- Y<sub>2</sub>InCu<sub>3</sub>O<sub>6</sub> in C2/m, #12: DFT (PBEsol) energy of mixing from YCuO2 and InCuO2 in the R-3m structure 24.08 meV/atom